First-principles data

| crystal | system | theory | remark | mean Born effective charge of Ag along a [e] | mean Born effective charge of Ag along b [e] | mean Born effective charge of Ag along c [e] | mean Born effective charge of Nb along a [e] | mean Born effective charge of Nb along b [e] | mean Born effective charge of Nb along c [e] |
|---|---|---|---|---|---|---|---|---|---|
| perovskite AgNbO3 | stress-free, space group P21/c, pseudocubic axes a ≤ b ≤ c | PBEsol on r2SCAN+rVV10 geometries | not checked against measurements | 1.40 | 1.40 | 1.41 | 8.47 | 8.47 | 7.83 |